Simulation summary

formula & symmetry & case & functional & remark & result \\
\hline
amorphous In-Ga-Zn-O (In:Ga:Zn = 2:3:1) & - & In atom (bonded to 6 O; 2.86 Å from the defect) at an O vacancy (charge 0; the missing O was bonded to 1 In and 2 Ga; nearest metals In at 1.6 Å, Ga at 1.8 Å, Ga at 2.1 Å, In at 2.9 Å and In at 3.6 Å) & HSE06 on r2SCAN geometries & such values missed their lab check, which had only other elements; a learned potential made the glass; the sign means little, as η is near 1 & quadrupole coupling C_Q of ¹¹⁵In -61 MHz \\
β-Si3N4(0001) with 6.0 NH2 and 6.0 NH per nm² & - & band of the C-C stretch of CH3 bonded to C (mixed with the rock of CH3 bonded to C; the higher in wavenumber of 2 such; 2 modes per cell) at the reacting site after the step N-H* + Hf(NEtMe)4 → N-Hf(NEtMe)3* + HNEtMe, 1.5 nm² cell & r2SCAN+rVV10 & such values missed their lab check in r2SCAN+rVV10; the product may have lower forms & harmonic wavenumber (intensity-weighted mean) 1059 cm-1 \\
wurtzite ZnO & - & complex formed by an Ag-for-Zn substitution and a Na-for-Zn substitution, charge 0, spin 1, about Cs symmetry, nucleus: O with 3 Zn at 1.99 to 2.02 Å and 1 Ag at 2.10 Å, 2.1 Å from the atom with the most spin, mean of 2 alike & r2SCAN on HSE06 geometries & in a test radical the isotropic part was over 25% off the all-electron value & isotropic ¹⁷O hyperfine coupling a -25.8 MHz; axial ¹⁷O hyperfine coupling b (A∥ = a + 2b) -19.4 MHz \\
inverse spinel SnZn$_{2}$O$_{4}$ & P4$_{1}$22 & Ir-for-Sn substitution & DFT-HSE06 & - & distance from the Ir atom to its nearest neighbour, O (charge -1) 2.05 Å; displacement of the Ir atom from the lattice site (charge -1) 0.06 Å \\
bare (0001) surface of α-Al$_{2}$O$_{3}$ & - & etch step COF2(g) → COF (on 1 Al and 1 O) + F (on 1 Al), with the surface's Al-Al, Al-O and Al-O parted (COF2 breaking its C-F bond), in-plane cell area of 1.37 nm² & rev-vdW-DF2//r2SCAN+rVV10 & not checked against measurements; a higher saddle may lie on the way; a lower path may exist & activation barrier (from the adsorbed state) 0.36 eV; transition-state energy (relative to the separated reactants) -0.42 eV; reverse barrier 2.30 eV \\
gas-phase abstraction reaction of Ta(CH$_{3}$O)$_{5}$ with CH$_{3}$ to give Ta(CH$_{3}$O)$_{4}$(HCHO) and CH$_{4}$ & - & - & PW6B95-D3(BJ)//ωB97X-D3(BJ) & the same calculation in ωB97M-V missed its lab check on transition metals' reaction enthalpies & reaction enthalpy at 298 K -54.8 kJ/mol \\
zincblende InP & F$\bar{4}$3m & complex formed by a C-for-P substitution and a P antisite on the In site, charge 0, spin 1/2, about Cs symmetry, nucleus: In with 1 C at 2.32 Å and 3 P at 2.58 to 2.61 Å, 5.98 Å from the atom with the most spin & r2SCAN on HSE06 geometries & the isotropic part lacks core polarization; in a test radical the isotropic part was over 25% off the all-electron value & isotropic ¹¹⁵In hyperfine coupling a 339 MHz; axial ¹¹⁵In hyperfine coupling b (A∥ = a + 2b) 8.43 MHz \\
α-cristobalite SiO$_{2}$(101) with a single-silanol density of 4.9 nm⁻² & - & band of the Si-O stretch of OH bonded to Hf and Si (mixed with the Si-O stretch of OH bonded to Ga and Si; one mode per cell) at the reacting site after the step Ga-O-H* + HfCl4 → Ga-O-HfCl3* + HCl (earlier: GaMe3 binds at O-H and loses Me as CH4, then H2O replaces the grafted group's Me with OH, releasing CH4 (twice)), simulation cell of 1.6 nm² & rev-vdW-DF2 & the product may have lower forms & mean length of the stretching bonds 1.681 Å \\
3C-GaP & - & Li-for-Ga substitution, charge -1, spin 1/2, about C3v symmetry, nucleus: Ga with 4 P at 2.33 to 2.38 Å, 6.01 Å from the atom with the most spin, mean of 3 alike & DD-PBE0 on HSE06 geometries & rough, as it's sensitive to the k-mesh; the isotropic part lacks core polarization & isotropic ⁶⁹Ga hyperfine coupling a 1.20 MHz; axial ⁶⁹Ga hyperfine coupling b (A∥ = a + 2b) 3.88 MHz \\
O_i in a-In-Ga-Zn-O (In:Ga:Zn = 5:1:3) & - & site hosting a peroxide anion at net defect charge 0, cation–O distances 2.03 Å (Zn), 2.18 and 2.65 Å (both In) for one atom, 2.10 and 2.16 Å (both In) for the other & HISS & a learned potential made the glass; not checked against measurements, and a related check on crystals missed; a single hole may be bound too weakly; one site in one model & transition level below conduction band (0/-1) 0.96 eV \\
near-interface V_O in a Hf$_{0.5}$Zr$_{0.5}$O$_{2}$/SiO$_{2}$/Si(001) heterostructure & - & 0.1 Å into the amorphous SiO2 from interface 2, the first interface of SiO2 with Hf0.5Zr0.5O2 & TASK & one site in one model; shallow levels aren't counted & stable charge with the Fermi level at the VBM of Si 2 e; stable charge with the Fermi level at the CBM of Si 1 e \\
reaction Co(tmeda)Cl2* + O* → Co(CH3N(CH3)CH2CHN(CH3)CH3)Cl2* + OH* on Co(0001) & - & tmeda: tetramethylethylenediamine & harmonic transition-state theory on rev-vdW-DF2 & this method missed its lab check on barriers; the barrier may be far too high, as the path may not begin at the reactant's lowest pose; further bonds break past the saddle & log10 of the backward rate constant in s⁻¹ (300 °C, per site at unit coverages) 2.3 \\
RhSi & Pnma & Cu diffusion by exchange with a vacancy, Rh-substitutional, in a pair with V_Rh, axes chosen so that c > a > b, rich limits at Δμ$_{i}$ = 0 or zero vacancy formation energy, whichever is reached first, without other compounds & PBEsol on r2SCAN geometries & the same calculation in r2SCAN missed its lab check; an upper bound; diffusion in real samples may be far faster & activation energy of diffusion with equilibrium vacancies (Rh-rich) 5.50 eV; activation energy of diffusion with equilibrium vacancies (Si-rich) 3.73 eV \\
gaseous RhOI2 & - & name: diiodooxorhodium & binary-encounter-Bethe (BEB) theory on G0W0 levels//ωB97X-D3(BJ) & not checked against measurements & total electron-impact ionization cross section at 70 eV 17.2 Å²; total electron-impact ionization cross section at 100 eV 16.3 Å²; total electron-impact ionization cross section at 200 eV 12.7 Å²; total electron-impact ionization cross section at 500 eV 7.38 Å²; total electron-impact ionization cross section at 1000 eV 4.46 Å² \\
borophosphosilicate glass (BPSG) with 3 B and 2 P atoms per 14 Si atoms (Si$_{28}$B$_{6}$P$_{4}$O$_{75}$ cell) & - & reaction P-O + HBr → P-Br + H-O of one molecule with one P-O bond, lowest-lying among such bonds considered & PBE0-D3(BJ) on r2SCAN+rVV10 geometries & the same calculation in r2SCAN+rVV10 missed its lab check on reaction energies; the glass is a bond-switching model & reaction energy (from the free gas and the empty glass, negative if favourable) -0.11 eV \\
MgZnO2 & Pmc21 & Sn on Mg's site, an ordered alloy & DFT-HSE06 & - & distance from the Sn atom to its nearest neighbour, O (charge +2) 1.96 Å; displacement of the Sn atom from the lattice site (charge +2) 0.04 Å; distance from the Sn atom to its nearest neighbour, O (charge +1) 2.04 Å; displacement of the Sn atom from the lattice site (charge +1) 0.01 Å; distance from the Sn atom to its nearest neighbour, O (charge 0) 2.11 Å; displacement of the Sn atom from the lattice site (charge 0) 0.15 Å \\
thermal ALD of Ir on Ir(211) from Ir(C2H4)2(acac), then O2, then H2 & - & doses: 10 Pa for 2 s then 100 Pa for 10 s then 100 Pa for 10 s, with 5 s purges, acac: acetylacetonate & a mean-field microkinetic model on rev-vdW-DF2 (worse than guessing on published processes) & this model missed its lab check; every site acts as a step edge in the model; the model has no sink for the precursor's carbon, so any that stays limits growth; no growth of Ir, with solid C favoured; that may be false, as this functional puts deposition too far uphill & net Ir growth per cycle (100 °C) 0.012 atoms/nm² \\
(0001) face of bare rhenium & - & ordered monolayer of the carboxylic acid C7H6O2 (R-COOH → RCOO* + ½ H2, R = phenyl), packing density 3.81 molecules/nm², 2 per supercell & rev-vdW-DF2 & this kind of calculation missed its lab check; such tilts were far too large; a ring has leant over, and binds through its carbons & mean tilt of the tails from the surface normal 40.5 degrees \\
amorphous In-Ga-Zn-O (In:Ga:Zn = 3:1:1) & - & Ga atom (bonded to 5 O at 1.87 to 2.09 Å), undefected host, quenched structure no. 7 & LAK on r2SCAN geometries & such values missed their lab check; a learned potential made the glass & quadrupole coupling C_Q of ⁷¹Ga -27.1 MHz \\
bare Ni(111) & - & ordered monolayer of the carboxylic acid C13H26O2 (R-COOH → RCOO* + ½ H2, R = dodecyl), 5.5 molecules per nm², 2 per cell & optB88-vdW on rev-vdW-DF2 geometries & not checked against measurements; uncertain by about 0.2 μB & change in the ferromagnetic slab's spin moment on coating 0.1 μB per molecule \\
BP & F$\bar{4}$3m & cleavage on the (110) plane, both surfaces B–P terminated, initial interplanar distance 1.60 Å at the cleavage plane & DFT-r2SCAN & - & traction (at a rigid opening of 1.4 Å) 21.5 GPa; traction (at a rigid opening of 1.9 Å) 8.38 GPa; traction (at a rigid opening of 2.6 Å) 2.22 GPa; traction (at a rigid opening of 3.6 Å) 0.40 GPa \\
cyclo[CH(SiI$_{2}$)CHCHCHCH]* -> cyclo[CH(SiI)CHCHCHCH]* + I* on Si-terminated Mo$_{5}$Si$_{3}$(110) & - & - & harmonic transition-state theory on rev-vdW-DF2 & this method missed its lab check on barriers; only an estimate, as no saddle converged & log10 of the forward rate constant in s⁻¹ (200 °C) 10.1; log10 of the forward rate constant in s⁻¹ (300 °C) 10.5; log10 of the forward rate constant in s⁻¹ (400 °C) 10.8 \\
monoclinic HfO2(010) between Mo(110) electrodes with 5.6 more O per nm² & - & O atom (bonded to 1 Ti at 1.92 Å, 1 Mo at 2.01 Å and 1 Hf at 2.05 Å; bonded to the added Ti; 1.9 Å into the monoclinic HfO2(010) from the electrode's outer plane) at Ti on Hf's site (3.2 Å into the monoclinic HfO2(010) from the electrode's outer plane) in a stack & r2SCAN ΔSCF & atoms' shifts narrowly missed their lab check; one small model of the interface; the oxide's binding energies are probably too high & core-level O 1s binding energy (from the Fermi level, calibrated to one measured line) 530.06 eV \\
Si dangling bond (backed by three N) with P in place of the Si near the interface of SiO2 on Si3N4 (model 2) & - & in the amorphous Si$_{3}$N$_{4}$, 2.3 Å away from interface 1 & HISS & one site in one model; not checked against measurements & passivation reaction energy (negative if exothermic) exchanging atoms with black P and Si (Fermi level at mid-gap of amorphous Si3N4) 0.27 eV \\